r2SCAN+rVV10 predicts that ZnXe7I8F56 (021) (C2/m, No. 12) has a surface energy of 0.19 J/m2. r2SCAN gives ScMg2Zn (F-43m) a density of 3.37 g/cm³, an energy above competing phases of 61 meV/atom, a cohesive energy of 2.37 eV/atom and a states at Fermi level of 0.42 per eV per atom.